Computed values

With r2SCAN meta-GGA, we obtain for Y5SbSe4 in No. 71 a root-mean-square Fermi velocity of 7.21 10⁵ m/s, a plasma frequency along a of 5.01 eV, a plasma frequency along b of 5.59 eV and a plasma frequency along c of 4.37 eV.

Calculations on Y3InSe6 in No. 146 with r2SCAN meta-GGA yield a density of 5.05 g/cm³, an energy above competing phases of 61 meV/atom and a cohesive energy of 4.75 eV/atom.

With r2SCAN meta-GGA, we obtain for PrPtIn in No. 189 a density of 10.65 g/cm³, an energy above competing phases of -69 meV/atom and a states at Fermi level of 0.81 per eV per atom.

Calculations on a (121)-oriented TmMg3Au2 surface in No. 26 with r2SCAN meta-GGA yield a surface energy of 1.03 J/m2.

With r2SCAN meta-GGA, we obtain for a (211)-oriented Nb3Ga2 surface in No. 127 a surface energy of 2.27 J/m2.

With r2SCAN meta-GGA, we obtain for Th4B2C4O in No. 12 a density of 10.12 g/cm³, an energy above competing phases of -12 meV/atom, a cohesive energy of 7.34 eV/atom and a states at Fermi level of 0.23 per eV per atom.

With r²SCAN+rVV10, we obtain for LaPdSn in No. 189 a density of 8.51 g/cm³, an energy above competing phases of -54 meV/atom, a cohesive energy of 5.05 eV/atom and a states at Fermi level of 0.24 per eV per atom.

With r2SCAN meta-GGA, we obtain for a (11-21)-oriented Zr2N surface in No. 162 a surface energy of 1.67 J/m2.

With r²SCAN+rVV10, we obtain for the (100) surface of rock-salt YTe in Fm-3m a surface energy of 0.46 J/m2.

Calculations on NaAgO in No. 139 with r²SCAN+rVV10 yield a bulk modulus of 53 GPa.

With r²SCAN+rVV10, we obtain for the (331) surface of Rb2HgAsI6 in Fm-3m a surface energy of 0.20 J/m2.

Calculations on Y4C2F in No. 166 with HSE06 hybrid DFT yield a density of 4.96 g/cm³ and an energy above competing phases of 67 meV/atom.

With r2SCAN meta-GGA, we obtain for PbSiTeO6 in No. 149 a lattice thermal conductivity in its best direction at 300 K by the Boltzmann equation in r2SCAN of 6.98 W/(m K) and a rise in the lattice thermal conductivity in r2SCAN at 300 K with one isotope of each element of 1.2 %.

With r²SCAN+rVV10, we obtain for a (101)-oriented orthorhombic silver chromate surface (spin polarisation off) a surface energy of 0.70 J/m2.

Calculations on Y2ZrO5 in No. 63 with r2SCAN meta-GGA yield a volume of 15.6 Å³/atom.

With the Boltzmann equation for a metal (r²SCAN, scaled by Ziman's formula, with PBEsol's spin-orbit correction), we obtain for HfZr3N4 in No. 166 a phonon-limited resistivity at 77 K by Ziman's formula in r2SCAN, with any correction for spin-orbit coupling of 1.86 μΩ cm.